First-principles data

Compound & Case & Theory & Remark & Result \\
\hline
methylated amorphous SiO2 (a model of SiOCH), with 2.8 Si-CH3 and 1.4 OH per nm², carrying the product of O-H* + Mo(cht)(CO)3 → O-Mo(CO)3(cht·H)* & H2 adsorbed, 1.45 nm² periodic slab model & r²SCAN+rVV10 & one patch of a glass that a learned potential made; the precursor's own reaction is doubtful; the slab may have a lower form & adsorption-induced dipole moment per cell, positive if its positive end points away from the surface -0.03 e Å; adsorption-energy ZPE correction 0.06 eV; ΔS$_{ads}$^harm at 250 °C, 1 bar -74 J/(mol K) \\
amorphous Si$_{3}$N$_{4}$ with 4.3 NH$_{2}$ and 4.3 NH per 100 Å² of surface & bis(hexafluoroacetylacetonato)copper adsorbed, 2.33 nm² periodic slab model & r²SCAN+rVV10 & a lower, reacted state exists; one patch of a glass that a learned potential made; the slab has a lower form & adsorption-induced dipole moment per cell, positive if its positive end points away from the surface -0.52 e Å; adsorption-energy ZPE correction 0.03 eV; ΔS$_{ads}$^harm at 250 °C, 1 bar -213 J/(mol K) \\
bare (111) face of copper & bis(cyclopentadienyl)nickel adsorbed, 0.88 nm² periodic slab model & r²SCAN+rVV10 & - & adsorption-induced dipole moment per cell, positive if its positive end points away from the surface 0.62 e Å; adsorption-induced work function change -1.27 eV; adsorption-energy ZPE correction 0.00 eV \\
a-Al$_{2}$O$_{3}$ (7.2 OH/nm²) & tris(acetylacetonato)ruthenium adsorbed, 2.22 nm² periodic slab model & r²SCAN+rVV10 & a lower, reacted state exists; one patch of a glass that a learned potential made; the slab has a lower form & adsorption-induced dipole moment per cell, positive if its positive end points away from the surface 0.38 e Å; adsorption-energy ZPE correction 0.09 eV; ΔS$_{ads}$^harm at 250 °C, 1 bar -263 J/(mol K) \\